r2SCAN molecular dynamics gives the recoil ejection of H from the surface of initially clean Ge(100)-p(2×2) (asymmetric dimers) with 1.6 HF/nm² added (PKA: H with 1 H–Ge bond to the surface, depth from topmost atom: 0.15 Å, direction: outward normal, cell: 1.28 nm², temperature: 0 K) (remark: not checked against measurements) an outward kinetic energy left to the H once it has escaped (estimated after a recoil of 3.278 eV) of 0.08 eV and an outward kinetic energy left to the H once it has escaped (estimated after a recoil of 4.693 eV) of 1.52 eV.

r2SCAN molecular dynamics gives the recoil ejection of H from the surface of hydroxylated β-Ga2O3(010), with 5.8 terminal OH and 5.8 bridging OH per nm² (PKA: outermost H with 1 H–O bond to the surface, direction: outward normal, cell: 1.37 nm², temperature: 0 K) (remark: not checked against measurements) an outward kinetic energy left to the H once it has escaped (estimated after a recoil of 5.703 eV) of 0.14 eV and an outward kinetic energy left to the H once it has escaped (estimated after a recoil of 7.821 eV) of 2.34 eV.

r2SCAN molecular dynamics gives the recoil ejection of H from the surface of InP(100)-(2×2), ending in P dimers with one H each (PKA: outermost H with 1 H–P bond to the surface, direction: outward normal, cell: 1.39 nm², temperature: 0 K) (remark: not checked against measurements) an outward kinetic energy left to the H once it has escaped (estimated after a recoil of 3.532 eV) of 0.08 eV and an outward kinetic energy left to the H once it has escaped (estimated after a recoil of 5.008 eV) of 1.60 eV.